| Crystal | Space group | System | Method | Near-Fermi-level density of states (DOS, window half-width ≈ 0.4 eV) [states/eV per atom] |
|---|---|---|---|---|
| HfTiNi₂Cu₂In₂ | I-4, #82 | - | BEEF-vdW | 0.594 |
| Zr2WTi2C5 | R-3m | at 8 GPa | r2SCAN meta-GGA | 0.224 |